First-principles data

## CuS in P63mc
r2SCAN results
density: 4.61 g/cm3
cohesion energy: 3.68 eV per atom
density of states at the Fermi level: 0.766 per eV per atom
measured: CuS (P63/mmc): cohesive energy 670.2 kJ/mol (standard enthalpy of atomisation at 298 K); CuS (covellite, P63/mmc): density 4.682 g/cm³ (X-ray)